| compound | case | method | remark | in-plane (⊥ c) lattice thermal conductivity at 300 K [W m-1 K-1] | κL ∥ c at 300 K [W m-1 K-1] |
|---|---|---|---|---|---|
| 4H-SiC | substitutional Ti on the C site, 4H structure, Ti relaxed to an interstitial-like position next to the vacant hexagonal carbon site, defect charge +2, 1×10²⁰ defects per cm³, excluding scattering by free carriers | PBEsol (partly with r2SCAN force constants) + T-matrix and Boltzmann transport | the same calculation in r2SCAN missed its lab check on dopants that give free carriers; the defect's scattering is probably a little low; from a small supercell, whose images affect the defect strongly | 147 | 138 |